Calculated properties

PBEsol gives ZrHgS2(100) in C2/c, monoclinic (9.3 Å slab) an electron work function of 5.0 eV. r²SCAN predicts that diindium selenide(0001) in P6_3/mmc, hexagonal (11.3 Å slab) has an electron work function of 3.6 eV. PBEsol predicts that BaAuO2(10-10) in R-3m, rhombohedral (10.9 Å slab) has an electron work function of 4.6 eV. HISS gives the (10-10) surface of K2AlF6 in P-3m1 (9.7 Å film) an electron work function of 9.3 eV. HSEsol gives VPd2NiGe2(100) in P2_1/m, monoclinic (18.6 Å slab) an electron work function of 4.7 eV. r²SCAN gives a slab model of the (10-11) surface of aluminium (t ≈ 11 Å, outermost Al atoms replaced with Co) an electron work function of 4.5 eV. r2SCAN+rVV10 predicts that MgSc3Ni2(110) in P4/mmm, tetragonal (8.9 Å slab) has an electron work function of 3.5 eV. PBEsol gives the (010) surface of V4Rh in C2/m (4.1 Å film) an electron work function of 4.6 eV. PBEsol gives a (10-10) film of MgPd3Cu2 (about 7 Å thick ({211} on the underlying cubic axes), with Ni for the outermost Cu) an electron work function of 5.0 eV. BLYP predicts that Mg2IrZn2(001) in C2/c, monoclinic (9.9 Å slab) has an electron work function of 3.1 eV. PBEsol predicts that PtAl3(100) in Pnma, orthorhombic (10.2 Å slab) has an electron work function of 4.4 eV. r²SCAN gives yttrium disilicide(10-11) in P6/mmm, hexagonal (15.7 Å slab) an electron work function of 4.1 eV. In the lab, YSi2 (phase not stated) shows a work function of 3.26 eV. TM gives the (101) surface of VPt in P4/mmm (19.8 Å film) an electron work function of 5.1 eV. r²SCAN predicts that HfCoNiIn(110) in F-43m, cubic (6.6 Å slab) (remark: doubtful) has an electron work function of 4.3 eV. HSE12 gives MgPt5Pd2(100) in I4/mmm, tetragonal (9.7 Å slab) an electron work function of 5.2 eV. r2SCAN+SOC gives ZrNb2N(100) in P4/nmm, tetragonal (9.8 Å slab) an electron work function of 3.4 eV. PBEsol predicts that BaAgVTe3(100) in P2_1/m, monoclinic (7.8 Å slab) has an electron work function of 4.1 eV. PBEsol gives the (311) surface of NbIr3 in Pm-3m (3.5 Å film) an electron work function of 4.7 eV. MGGAC gives ThCr2Si2-type SrRh2As2(100) (8.1 Å slab) an electron work function of 4.0 eV. rev-vdW-DF2 predicts that the (010) surface of Nb5Al in Cmmm (20.4 Å film) has an electron work function of 5.0 eV. MS-B86bl predicts that zirconium on the niobium site (Zr_Nb) in a sheet of NbTe3 (1 out of 8) has an electron work function of 4.8 eV. MGGAC gives PtPdCu2(110) in Fm-3m, cubic (8.4 Å slab) an electron work function of 5.2 eV. HSE06 gives Pd8AuSn2(001) in Immm, orthorhombic (6.0 Å slab) an electron work function of 4.9 eV. PBEsol gives Hf5Se4(110) in I4/m, tetragonal (14.6 Å slab) an electron work function of 3.5 eV. r2SCAN+SOC gives YGa3Al2(11-20) in P-3m1, trigonal (9.0 Å slab) an electron work function of 3.9 eV. PBEsol predicts that Sr5Ca(010) in Pmmn, orthorhombic (6.2 Å slab) has an electron work function of 2.6 eV. r2SCAN+SOC gives BaCa2Mg(110) in P4/mmm, tetragonal (5.5 Å slab) an electron work function of 2.5 eV. r²SCAN predicts that MnNi5(100) in Cmmm, orthorhombic (5.2 Å slab) has an electron work function of 4.7 eV. PBEsol gives AuSn3Sb(001) in P2_1/c, monoclinic (12.0 Å slab) an electron work function of 4.1 eV. PBEsol predicts that Fe6Co(110) in I4/mmm, tetragonal (4.0 Å slab) has an electron work function of 4.9 eV. r²SCAN gives Zr2PbC(11-20) in P6_3/mmc, hexagonal (6.7 Å slab) an electron work function of 3.3 eV. PBEsol gives the (110) surface of PdAu2Sn2Sb2 in C2/m (7.9 Å film) an electron work function of 4.5 eV.